DFT results

| compound | symmetry | system | method | calculated Eg [eV] | measured |
|---|---|---|---|---|---|
| In4AsSb3 | Pmm2 | +2% biaxial strain in (001), no Poisson relaxation | r²SCAN | 0.0 | - |
| zinc-blende BeSe | - | shear strain of +4.5% between the [001] and [110] directions | HSE | 3.3 | unstrained BeSe (adamantine, F-43m): band gap 4.3 eV (300 K) |
| SrGaH5 | P21 | in the BaGaH5 lattice | GGA-PBEsol | 2.8 | - |
| PdTeSe | P21/c | +1.6% uniaxial strain along [010], other dimensions held | HSE | 0.0 | - |
| Hg2AgAlTe4 | I-42m | - | HSE | 0.9 | - |
| InGa4Al3Sb8 | R3m | - | r²SCAN+rVV10 | 0.4 | - |
| CdS | C2 | - | SCAN+rVV10 | 1.2 | CdS (P63mc): band gap 2.42 eV (bulk) |
| Rb3Br2Cl | Cmcm | - | HSE | 5.5 | - |
| ZnSe | - | +2% biaxial strain in (110), no Poisson relaxation | PBEsol+D3 | 0.9 | unstrained ZnSe (zincblende, F-43m): band gap 2.7 eV (298 K) |
| Cd2GeSiAs2P2 | C2 | - | PBE0 | 2.2 | - |
| GaN | R3m | external pressure of 2.5 GPa | HSE | 3.2 | GaN (2H, P63mc) at ambient pressure: band gap 3.4 eV |
| TiPt2Ag | I4/mmm | - | HSEsol | 0.0 | - |